Simulation summary

C10H14O5 [P-1] was studied in r2SCAN+rVV10, where its minimum hydrogen–oxygen bond distance d_min equals 0.98 Å, its minimum carbon–hydrogen bond distance d_min equals 1.09 Å, its minimum carbon–oxygen bond distance d_min equals 1.22 Å and its C–C nearest-neighbor distance equals 1.37 Å.
Ca3Cl8Fe [C222] was studied in r2SCAN+U+rVV10, where its total magnetic moment per atom equals 0.33 μB per atom.
BaCu2SSe3Si [P1] was studied in r2SCAN+rVV10, where its V_zz(Ba) equals 5.45 ×10²¹ V/m², its Ba quadrupolar asymmetry parameter η_Q equals 0.47, its magnitude of the Ba quadrupole coupling constant equals 31.1 MHz, its highest Ba NQR frequency equals 16.1 MHz, its V_zz(Si) equals -1.19 ×10²¹ V/m² and its Si quadrupolar asymmetry parameter η_Q equals 0.29.
Ca2MnCr2O8·2H2O [P-1] was studied in r2SCAN+U, where its electron effective mass along an axis tilted 12 degrees from [101] equals 6.6 m_e and its effective mass of electrons at an angle of 3° to the crystallographic b axis equals 18 m_e.
Within r2SCAN+rVV10, AcDyRb2Se4 [P2/m] is found to have a density of states effective mass for electrons of 0.85 m_e, an effective density of states for electrons at T = 300 K of 2e+19 cm^-3, a splitting between the lowest and second-lowest conduction bands of 0.07 eV, a hole eff. mass of 0.93 m_e, a density of states effective mass of holes of 1.2 m_e and an effective DOS N_v (T = 300 K) of 3.5e+19 cm^-3.
Ta2B [I4/mcm] was studied in r2SCAN, where its electron occupation of the 5d subshell per tantalum atom equals 3.9, its occupied Ta 5d band center relative to the Fermi level equals -2.65 eV, its electron occupation of the 2p subshell per boron atom equals 2.6 and its occupied B 2p band center relative to the Fermi level equals -3.46 eV.
Nb12Sn3Sb [Pmmm] was studied in r2SCAN, where its average Bader volume of Nb equals 17.3 Å3, its average Bader volume of Sn equals 22.3 Å3 and its average Bader volume of Sb equals 23.3 Å3.
Within r2SCAN, Cu2Ni3Zn4 [C2/m] is found to have a volume-normalized absorption cross section of a small nanosphere in water (400–700 nm) of 22 μm²/μm³ and a volume-normalized absorption cross section of a small nanosphere in water (700–1350 nm) of 4.4 μm²/μm³.